Relaxed structures from a DFT study of In on P's site at the P core of the 30° Shockley partial in InP (F-43m)

They can include metastable forms and reference structures, such as a clean host or a free molecule. Learned potentials proposed many of the starting structures, and made any amorphous part.

The defect in the dipole's cell (In289P287), relaxed in r2SCAN:
576
Lattice="22.3452 -20.4671 0.9988 21.172 20.4671 -0.9253 0 0 16.707" pbc="T T T"
P 13 9.781 -0.403
In 29.856 10.58 -0.363
In 27.535 7.191 -0.263
P 27.465 9.741 -0.266
In 15.426 10.629 -0.274
P 17.901 6.411 -0.226
P 25.13 6.359 -0.199
In 20.319 7.238 -0.192
P 20.273 9.789 -0.207
In 22.685 10.628 -0.204
P 15.455 13.191 -0.248
P 22.67 13.182 -0.159
In 17.877 14.044 -0.17
In 25.072 14.029 -0.191
In 25.223 3.808 -0.137
P 17.954 16.602 -0.074
P 25.1 16.582 -0.094
In 22.96 0.413 0.026
In 15.933 0.51 0.044
In 20.376 17.47 -0.048
P 18.336 -3.817 0.213
In 20.74 -2.979 0.174
In 28.012 -2.979 0.236
P 13.608 -0.391 0.169
In 13.795 -2.921 0.253
P 30.53 -7.237 0.394
P 32.978 -3.742 0.369
In 32.947 -6.323 0.486
P 8.568 -7.354 0.598
In 6.315 -3.015 0.789
In 35.414 -2.922 0.849
In 11.464 -4.017 0.936
P 6.406 -0.461 0.898
In 4.073 0.461 1.005
P 42.962 -0.44 1.109
In 40.569 0.429 1.169
P 35.621 -0.388 1.276
P 4.419 2.994 1.252
In 6.885 3.789 1.31
P 6.931 6.354 1.423
In 35.926 3.908 1.508
P 35.968 6.464 1.54
In 9.363 7.19 1.623
P 9.986 -0.695 1.737
P 11.901 2.904 1.738
P 33.524 3.141 1.68
In 31.158 7.322 1.69
P 31.131 9.881 1.711
In 11.791 10.667 1.667
P 14.242 6.381 1.771
P 28.775 6.404 1.82
P 16.644 9.788 1.826
In 26.292 10.619 1.838
In 14.307 3.823 1.854
In 28.84 3.839 1.883
P 21.525 6.382 1.904
In 16.665 7.23 1.855
In 23.935 7.221 1.891
P 23.887 9.776 1.882
In 19.062 10.634 1.882
P 19.073 13.192 1.923
P 26.267 13.173 1.882
In 21.485 14.045 1.941
P 31.273 -0.45 1.976
P 19.201 2.992 1.957
P 26.442 2.976 1.956
In 21.612 3.829 1.97
P 21.547 16.603 2.04
In 23.957 17.468 2.024
P 24.195 -0.438 2.113
In 19.384 0.446 2.144
In 26.594 0.421 2.072
In 21.939 -16.618 2.249
P 16.989 -0.4 2.197
In 12.256 0.387 2.169
P 19.531 -17.477 2.291
P 22.008 -14.06 2.33
In 24.424 -13.214 2.342
In 22.003 -6.389 2.339
P 21.958 -3.833 2.27
In 24.369 -2.99 2.274
In 17.218 -2.947 2.344
In 33.513 0.673 2.327
In 17.202 -13.175 2.383
P 24.448 -10.655 2.37
P 17.199 -10.62 2.406
In 19.612 -9.785 2.366
In 26.87 -9.815 2.419
P 26.862 -7.255 2.386
P 19.588 -7.229 2.35
P 12.234 -6.982 2.391
In 14.737 -6.312 2.399
P 14.838 -3.768 2.447
P 29.243 -3.841 2.358
In 31.659 -2.948 2.394
In 12.328 -9.632 2.466
In 29.282 -6.399 2.462
P 31.727 -10.699 2.565
P 34.159 -7.223 2.601
In 7.485 -6.425 2.746
In 36.59 -6.397 2.828
In 9.784 -3.1 2.787
In 7.837 0.416 2.828
P 7.407 -3.885 2.889
P 36.654 -3.837 2.919
In 39.098 -3.002 3.02
P 2.982 -0.44 3.115
P 39.37 -0.453 3.238
In 0.592 0.435 3.168
In 36.981 0.385 3.344
P 8.139 2.917 3.407
P 37.099 2.973 3.556
In 34.756 7.348 3.614
P 10.586 6.299 3.738
In 10.597 3.714 3.76
In 32.386 4.007 3.794
P 32.346 6.54 3.781
In 12.999 7.211 3.84
P 13 9.784 3.776
In 29.917 10.683 3.82
In 27.56 7.244 3.91
P 27.522 9.802 3.912
In 15.423 10.639 3.905
P 15.444 13.202 3.931
P 15.535 2.975 3.979
P 30.046 2.978 3.958
In 17.961 3.821 4.03
In 25.23 3.828 4.036
P 17.886 6.377 3.954
P 25.157 6.385 3.975
In 20.305 7.223 3.987
P 20.274 9.78 3.971
In 22.686 10.63 3.975
P 22.689 13.189 4.019
In 17.866 14.046 4.013
In 25.094 14.048 3.989
In 30.135 0.396 4.104
P 22.829 2.976 4.066
P 17.931 16.604 4.117
P 25.12 16.608 4.111
In 20.35 17.469 4.136
P 20.609 -0.432 4.218
P 27.747 -0.449 4.198
In 15.684 0.432 4.244
In 23 0.425 4.194
P 23.135 -17.474 4.335
In 25.557 -16.617 4.344
In 18.319 -16.619 4.386
P 25.633 -14.06 4.434
In 20.799 -13.205 4.422
P 23.215 -7.244 4.433
In 18.367 -6.385 4.433
P 18.39 -3.833 4.422
P 25.584 -3.849 4.382
In 20.78 -2.982 4.368
In 28.001 -2.993 4.421
P 13.242 -0.416 4.399
P 18.389 -14.055 4.457
In 28.062 -13.228 4.5
P 28.096 -10.663 4.516
P 13.557 -10.551 4.525
P 20.814 -10.645 4.451
In 15.987 -9.765 4.493
In 23.231 -9.802 4.454
P 15.944 -7.214 4.47
In 25.636 -6.405 4.464
P 32.994 -3.73 4.541
In 13.486 -2.959 4.475
In 30.52 -9.805 4.632
P 30.535 -7.23 4.569
In 11.088 -6.267 4.627
In 32.951 -6.314 4.659
P 8.729 -7.232 4.796
P 11.057 -3.697 4.884
In 6.341 -2.98 5.011
In 35.456 -2.964 5.018
P 6.732 -0.435 5.035
In 33.602 0.669 5.124
In 4.289 0.43 5.159
P 42.884 -0.439 5.298
In 40.494 0.434 5.371
P 4.442 2.984 5.424
P 35.844 -0.464 5.476
In 6.883 3.812 5.483
In 35.949 3.93 5.649
P 6.934 6.374 5.594
P 35.964 6.487 5.688
In 9.365 7.199 5.794
In 11.79 10.673 5.843
P 11.841 2.88 5.946
P 33.569 3.123 5.85
In 31.138 7.312 5.889
P 31.124 9.856 5.894
In 14.274 3.79 6.041
In 28.822 3.837 6.024
P 14.227 6.355 5.951
P 28.759 6.397 5.992
In 16.653 7.215 6.029
P 16.639 9.776 5.999
In 26.303 10.623 6.011
P 19.198 2.976 6.13
P 26.428 2.973 6.129
In 21.609 3.822 6.144
P 21.527 6.377 6.078
In 23.938 7.222 6.063
P 23.896 9.778 6.057
In 19.059 10.626 6.056
P 19.076 13.185 6.094
P 26.286 13.177 6.059
In 21.488 14.044 6.113
P 31.484 -0.376 6.178
P 21.536 16.602 6.214
In 23.936 17.482 6.201
P 16.983 -0.434 6.293
P 24.168 -0.447 6.307
In 19.378 0.425 6.275
In 26.555 0.418 6.273
In 21.925 -16.614 6.426
P 19.513 -17.473 6.466
P 22.003 -14.056 6.506
In 24.419 -13.203 6.519
P 24.45 -10.646 6.544
In 19.608 -9.788 6.541
P 19.579 -7.234 6.524
In 21.997 -6.397 6.516
P 14.719 -3.843 6.537
P 21.965 -3.842 6.467
P 29.274 -3.818 6.53
In 17.117 -2.985 6.463
In 24.372 -2.996 6.462
In 17.204 -13.172 6.552
P 17.192 -10.618 6.575
In 26.875 -9.807 6.596
P 12.35 -7.249 6.626
P 26.874 -7.246 6.561
In 14.756 -6.394 6.581
In 29.297 -6.383 6.638
In 31.692 -2.902 6.568
In 12.105 0.398 6.596
P 31.727 -10.693 6.74
In 12.367 -9.796 6.659
P 34.155 -7.22 6.778
In 7.51 -6.438 6.909
In 36.585 -6.397 7.018
P 7.513 -3.895 7.054
P 36.64 -3.839 7.127
In 9.916 -3.09 7.067
In 39.075 -2.984 7.209
P 2.999 -0.426 7.213
In 0.605 0.44 7.289
In 7.674 0.443 7.27
P 39.31 -0.431 7.461
In 36.919 0.469 7.594
P 8.088 2.963 7.602
P 37.095 3.028 7.733
P 9.928 -0.612 7.81
In 34.762 7.287 7.808
In 32.368 3.912 7.943
P 10.574 6.317 7.917
P 32.353 6.466 7.946
In 10.561 3.738 7.961
In 12.994 7.213 8.017
P 12.998 9.786 7.951
In 29.903 10.645 7.998
P 30.006 3.003 8.122
P 17.892 6.385 8.128
In 27.548 7.219 8.09
P 20.275 9.781 8.146
P 27.508 9.776 8.09
In 15.424 10.631 8.08
In 22.688 10.628 8.148
P 15.451 13.193 8.105
In 30.191 0.455 8.208
P 15.558 2.971 8.15
P 22.818 2.966 8.245
In 17.971 3.833 8.2
In 25.224 3.818 8.215
P 25.142 6.373 8.154
In 20.311 7.226 8.161
P 22.684 13.184 8.193
In 17.871 14.046 8.182
In 25.089 14.036 8.157
P 27.8 -0.437 8.343
P 17.943 16.604 8.283
P 25.109 16.59 8.267
In 20.36 17.477 8.315
P 20.549 -0.433 8.399
In 15.866 0.438 8.399
In 22.954 0.412 8.379
P 23.134 -17.471 8.504
In 25.557 -16.615 8.51
In 20.721 -2.985 8.526
P 13.527 -0.483 8.522
In 18.329 -16.609 8.571
P 25.632 -14.059 8.604
P 18.389 -14.047 8.632
In 20.8 -13.204 8.601
P 20.818 -10.646 8.625
In 23.235 -9.803 8.632
P 23.221 -7.246 8.607
In 18.37 -6.389 8.614
In 25.642 -6.405 8.638
P 18.315 -3.833 8.561
P 25.607 -3.847 8.557
In 28.02 -2.982 8.59
In 28.062 -13.228 8.678
P 28.093 -10.663 8.696
P 13.574 -10.625 8.746
In 15.986 -9.789 8.678
P 15.96 -7.234 8.669
P 30.531 -7.235 8.748
P 32.98 -3.74 8.722
In 13.559 -3.038 8.656
In 30.519 -9.809 8.81
In 11.171 -6.565 8.778
In 32.948 -6.321 8.839
P 11.245 -4.058 8.948
P 8.732 -7.282 8.964
In 6.325 -3.008 9.138
In 35.416 -2.918 9.202
P 6.389 -0.446 9.268
In 4.056 0.468 9.372
P 42.959 -0.435 9.466
In 40.566 0.433 9.524
P 35.627 -0.384 9.627
P 4.405 3.002 9.61
In 6.859 3.827 9.681
P 6.922 6.382 9.787
In 35.929 3.887 9.854
P 35.972 6.437 9.878
P 9.978 -0.633 10.049
P 33.524 3.131 10.031
In 9.361 7.195 9.984
In 31.144 7.285 10.042
In 11.79 10.669 10.022
P 11.895 2.913 10.091
P 14.241 6.377 10.122
P 31.126 9.831 10.068
In 14.304 3.82 10.206
In 28.831 3.824 10.234
P 28.762 6.384 10.171
In 16.664 7.225 10.205
In 23.932 7.22 10.243
P 16.642 9.783 10.177
P 23.893 9.776 10.233
In 19.06 10.631 10.231
In 26.301 10.623 10.185
P 26.293 13.179 10.226
P 31.273 -0.455 10.329
P 19.187 2.973 10.31
P 26.434 2.967 10.306
In 21.6 3.819 10.322
P 21.521 6.374 10.256
P 19.068 13.19 10.27
In 21.478 14.046 10.283
In 26.59 0.413 10.422
P 21.545 16.603 10.392
In 23.954 17.47 10.375
P 16.957 -0.431 10.548
P 24.192 -0.445 10.462
In 12.256 0.405 10.533
In 19.358 0.424 10.492
P 19.525 -17.473 10.645
In 21.934 -16.616 10.606
P 21.962 -3.842 10.607
In 24.37 -2.996 10.621
P 22.003 -14.058 10.685
In 17.201 -13.188 10.734
In 24.422 -13.215 10.7
P 24.445 -10.656 10.725
In 19.614 -9.794 10.715
P 26.861 -7.259 10.742
P 19.591 -7.239 10.697
In 22.005 -6.396 10.688
P 29.245 -3.845 10.713
In 17.125 -2.983 10.654
In 31.661 -2.952 10.748
In 33.514 0.665 10.681
P 17.203 -10.633 10.755
In 26.87 -9.82 10.779
In 14.764 -6.408 10.775
In 29.282 -6.402 10.817
P 14.733 -3.855 10.758
P 31.725 -10.695 10.922
In 12.376 -9.843 10.873
P 12.373 -7.301 10.877
In 9.955 -3.098 10.896
P 34.157 -7.222 10.956
In 7.524 -6.447 11.066
In 36.588 -6.396 11.182
P 7.555 -3.898 11.162
In 7.825 0.42 11.199
P 36.649 -3.836 11.275
In 39.092 -3.001 11.377
P 2.976 -0.44 11.482
In 0.586 0.437 11.529
P 39.37 -0.452 11.593
In 36.981 0.384 11.701
P 8.136 2.919 11.751
P 37.095 2.971 11.916
In 34.78 7.251 11.988
In 10.598 3.701 12.129
In 32.381 3.986 12.148
P 10.585 6.29 12.094
P 32.346 6.514 12.133
P 12.999 9.78 12.129
In 12.997 7.205 12.194
In 29.916 10.653 12.167
P 15.527 2.96 12.33
P 30.04 2.965 12.309
P 17.881 6.369 12.306
P 25.15 6.376 12.327
In 20.299 7.217 12.338
In 27.554 7.23 12.26
P 20.268 9.775 12.32
P 27.515 9.786 12.262
In 15.421 10.636 12.256
In 22.68 10.625 12.321
P 15.443 13.199 12.283
In 25.076 14.044 12.31
P 22.824 2.97 12.415
In 17.954 3.812 12.384
In 25.226 3.82 12.386
P 22.675 13.185 12.358
In 17.865 14.044 12.364
P 25.167 16.603 12.428
P 27.743 -0.456 12.55
In 22.995 0.42 12.541
In 30.132 0.385 12.457
P 17.93 16.602 12.47
In 20.349 17.466 12.489
P 20.604 -0.436 12.561
In 15.674 0.417 12.605
P 23.131 -17.472 12.693
In 18.315 -16.62 12.744
In 25.555 -16.619 12.708
P 25.581 -3.852 12.733
P 18.381 -3.842 12.708
In 20.771 -2.986 12.689
P 18.385 -14.056 12.816
P 25.63 -14.062 12.795
In 20.795 -13.206 12.779
P 20.812 -10.646 12.808
In 23.229 -9.803 12.809
P 23.213 -7.246 12.787
In 18.389 -6.395 12.789
In 25.634 -6.408 12.817
In 13.515 -2.997 12.835
In 27.997 -2.998 12.774
P 13.235 -0.453 12.75
In 28.061 -13.233 12.876
P 13.615 -10.677 12.921
P 28.094 -10.666 12.88
In 16.008 -9.795 12.857
P 15.981 -7.245 12.852
P 30.533 -7.232 12.925
In 11.125 -6.398 12.915
P 32.992 -3.732 12.898
In 30.518 -9.806 12.99
In 32.95 -6.316 13.016
P 8.725 -7.261 13.147
P 11.1 -3.819 13.053
In 6.414 -3.016 13.276
In 35.454 -2.965 13.376
P 6.749 -0.468 13.386
In 4.304 0.416 13.521
In 33.6 0.662 13.481
P 42.879 -0.442 13.655
In 40.491 0.434 13.728
P 35.844 -0.465 13.834
P 4.454 2.97 13.778
In 6.907 3.766 13.86
In 35.952 3.911 14.025
P 6.941 6.338 13.96
P 35.973 6.463 14.085
P 33.567 3.115 14.209
In 9.365 7.189 14.15
In 31.136 7.294 14.236
P 31.122 9.838 14.247
In 11.79 10.667 14.196
P 11.835 2.818 14.304
P 14.22 6.339 14.302
P 28.755 6.387 14.344
In 14.263 3.769 14.394
In 28.82 3.827 14.375
P 21.52 6.372 14.43
In 16.646 7.208 14.38
In 23.929 7.207 14.414
P 16.635 9.771 14.35
P 23.87 9.759 14.407
In 19.056 10.623 14.407
In 26.275 10.586 14.354
P 26.2 13.133 14.395
P 19.075 13.182 14.445
P 31.479 -0.379 14.533
P 19.202 2.982 14.482
P 26.425 2.967 14.48
In 21.613 3.82 14.496
In 21.487 14.041 14.46
In 23.965 17.47 14.527
P 17.002 -0.423 14.645
In 19.393 0.435 14.624
In 26.552 0.414 14.624
P 21.556 16.599 14.554
P 24.164 -0.447 14.656
P 19.511 -17.474 14.824
In 21.922 -16.614 14.785
P 14.832 -3.837 14.844
P 21.952 -3.838 14.803
In 17.202 -2.972 14.783
In 24.362 -2.997 14.807
P 22 -14.056 14.863
In 17.206 -13.178 14.918
In 24.416 -13.203 14.877
P 17.203 -10.623 14.949
P 24.447 -10.645 14.902
In 19.614 -9.786 14.902
P 12.394 -7.326 14.919
P 19.587 -7.231 14.889
P 26.871 -7.245 14.918
In 14.782 -6.383 14.943
In 22.002 -6.393 14.872
P 29.269 -3.819 14.885
In 31.687 -2.905 14.924
In 12.385 -9.87 14.997
In 26.872 -9.807 14.955
In 29.294 -6.383 14.993
In 12.085 0.313 14.965
P 31.727 -10.701 15.094
P 34.155 -7.224 15.132
In 7.404 -6.503 15.219
In 9.916 -3.517 15.311
In 36.586 -6.401 15.372
P 7.439 -3.967 15.385
P 36.641 -3.843 15.482
In 39.077 -2.988 15.564
P 3.004 -0.437 15.563
In 7.788 0.308 15.619
In 0.61 0.435 15.641
P 39.309 -0.436 15.817
In 36.918 0.464 15.956
P 8.134 2.864 15.958
P 37.099 3.021 16.107
P 9.986 -0.936 16.188
In 34.755 7.314 16.185
In 10.578 3.722 16.314
In 32.369 3.919 16.299
P 10.579 6.302 16.268
P 32.353 6.477 16.303
In 12.996 7.207 16.368
P 15.589 3.027 16.502
P 30.006 3.008 16.477
In 30.189 0.459 16.562
P 22.818 2.964 16.598
In 17.999 3.868 16.553
P 27.798 -0.433 16.697
In 10.908 -6.623 16.818
P 20.557 -0.428 16.753
P 23.141 -17.476 16.856
In 18.33 -16.61 16.93
In 25.566 -16.623 16.861
P 25.595 -3.841 16.909
P 25.635 -14.065 16.956
P 18.393 -14.049 16.996
In 20.801 -13.201 16.959
In 28.067 -13.239 17.031
P 28.095 -10.672 17.049
P 20.82 -10.642 16.986
In 15.987 -9.769 17.037
In 23.235 -9.797 16.988
P 15.958 -7.212 17.041
P 23.221 -7.24 16.965
In 18.374 -6.372 16.974
In 25.641 -6.398 16.993
P 13.567 -10.584 17.129
In 30.518 -9.811 17.162
